First-principles data

Ga3Y gate on zirconia by DFT-r2SCAN (remark: a learned potential made the glass; this method failed a lab check: effective work function on HfO₂) => EWF 3.71 eV
TiAl on InGaP2(001) by DFT-r2SCAN => interfacial energy 0.0789 J m-2
LiPd(10-10) (P-6m2) on top of lanthanum yttrium oxide (100) (Pnma) by r2SCAN+rVV10 => closest atomic contact across the interface 1.95 Å, interface dipole potential 1.48 eV
trigonal yttrium zirconium nitride Y3Zr2N4 (P-3m1) by r2SCAN+rVV10 => maximum magnetic moment on an individual atom 0.12 μ_B, saturation magnetisation μ_0M_s 0.00 T, magnitude of the spin polarization at the Fermi level 0.00 %